Task: estimate the HSE result for Ti at the Al position adjacent to Li at the Al position (Ti_{Al}–Li_{Al}) in wurtzite aluminum nitride (charge +1, spin 1, about C1 symmetry, nucleus: Li with 4 N at 1.91 to 2.28 Å, part of the defect, 2.16 Å from the atom with the most spin) (remark: the ground state is unsure).
Answer: ⁷Li Fermi contact coupling A_iso -3.07 MHz, dipolar HFCC A_dip of ⁷Li (A∥ = A_iso + 2A_dip) -1.67 MHz, CQ(⁷Li) 0.36 MHz, EFG asymmetry (Vxx − Vyy)/Vzz 0.46, spin density integrated over the atom's Voronoi cell 0.073 electrons and site-projected net spin of s character (PAW sphere) -0.001 electrons